Computed values

* InGaZnO₄ (amorphous), O atom (bonded to 1 In, 1 Ga and 1 Zn; 1.66 Å from the defect) at interstitial H (charge +1; as a hydroxyl; nearest metals In at 2.4 Å, In at 2.7 Å, Zn at 2.8 Å, Ga at 2.8 Å and In at 2.9 Å): r²SCAN (remark: not checked against measurements; a learned potential made the glass; without the cell's charged background, about 0.2 eV higher per unit of positive charge; with the core hole its sign may differ) ΔE_B(O 1s, initial state) with respect to the pristine-film O average 0.18 eV, O 1s binding energy shift in the initial-state approximation, relative to the same atom without the defect 0.14 eV